transition-state theory on rev-vdW-DF2//r2SCAN+rVV10 gives the reaction Si-H* + SiMe3(NMe2) → Si-NMe2* + SiHMe3 (SiMe3(NMe2) = (dimethylamino)trimethylsilane) on H-passivated Si(100)-2×1 with each dimer atom bonded to one H (10 Pa gas pressure, 1.18 nm² cell) (remark: this method missed its lab check on sticking probabilities; with estimated vibrations) a log10 of the net rate per site in s⁻¹ at 150 °C, for this reaction in the absence of competing ones of -14.5, a log10 of the net rate per site in s⁻¹ at 250 °C, for this reaction in the absence of competing ones of -12.3, a log10 of the net rate per site in s⁻¹ at 350 °C, for this reaction in the absence of competing ones of -10.8 and a log10 of the net rate per site in s⁻¹ at 450 °C, for this reaction in the absence of competing ones of -9.6.

rev-vdW-DF2 gives RuH adsorbed on the Ru(0001) surface a minimum Ru-Ru bond length between adsorbate and surface of 2.36 angstrom, a shortest H–Ru bond length between adsorbate and surface of 1.84 angstrom and a Ru–H bond length in the adsorbate of 1.75 angstrom.

transition-state theory on ωB97M(2)//PBE0-D3(BJ) predicts that the gas-phase reaction Ni(dmap)2 + H2 → NiH(dmap) + Hdmap (dmap: 1-dimethylamino-2-propoxo) (remark: not checked against measurements; the saddle lies below the separated products; far from the other functionals; a ground state's spin is unsure; the products need a change of spin; oxidative addition wasn't searched) has a common logarithm of the pseudo-unimolecular rate constant in s⁻¹ at 200 °C with the co-reactant at 100 Pa of -13.7, a common logarithm of the pseudo-unimolecular rate constant in s⁻¹ at 300 °C with the co-reactant at 100 Pa of -10.6 and a common logarithm of the pseudo-unimolecular rate constant in s⁻¹ at 400 °C with the co-reactant at 100 Pa of -8.4.

detailed balance with unit sticking on RPBE//rev-vdW-DF2 gives atomic bromine adsorbed on Al-terminated Al₃Ta(110) (remark: the same calculation in rev-vdW-DF2 missed its lab check on binding energies) a log10 k_des (s⁻¹) at 200 °C of -18.1, a log10 k_des (s⁻¹) at 300 °C of -12.6 and a log10 k_des (s⁻¹) at 400 °C of -8.7.